Calculated properties

* C on Si's site near the interface of nitrided SiO2 on the polar faces of 4H-SiC, 0.9 Å into the amorphous SiO2 from interface 2, the C face, (000-1), of 4H-SiC against nitrided SiO2, at a site bonded to 1 C + 3 O, Fermi level at the VBM of 4H-SiC, against graphite and Si: HSE06 (remark: one site in one model; includes a wider rearrangement of the stack; not checked against measurements) defect formation energy E_f for q = 0 4.93 eV
* indium zinc oxide (amorphous, 2 In per 1 Zn), O atom (bonded to 3 In and 1 Zn at 2.08 to 2.36 Å), defect-free, quenched sample 5: HSE06 on r2SCAN geometries (remark: such values missed their lab check; a learned potential made the glass) ¹⁷O C_Q 3.43 MHz
* amorphous Ga-Zn oxide (Ga:Zn = 1:2), O atom (of a hydroxyl; neighbours Ga at 1.91 Å (which has 4 O), Zn at 2.02 Å (4 O); H at 0.984 Å; 0.98 Å from the defect) at interstitial H (charge +1; as a hydroxyl; nearest metals Ga at 2.5 Å, Zn at 2.5 Å, Zn at 2.8 Å, Ga at 3.0 Å and Zn at 3.3 Å): LAK on r2SCAN geometries (remark: such values missed their lab check; a learned potential made the glass; includes a lasting rearrangement of the glass) ¹⁷O C_Q 7.00 MHz, asymmetry η_Q of the quadrupole coupling tensor 0.59
* the aqueous equilibrium [CrO2(OH)2] + C4H6O6 ⇌ [CrO2(C4H5O6)(OH)] + H2O, ligand, in any protonation state: L-tartrate: ωB97M-V/SMD//B3LYP-D4 with no outer waters (remark: not checked against measurements, and ωB97M-V/SMD's mean absolute error on binding constants is 9.3 log units) common logarithm of the reaction equilibrium constant at 25 °C -1.7, standard Gibbs free energy of reaction at 25 °C 9.5 kJ mol⁻¹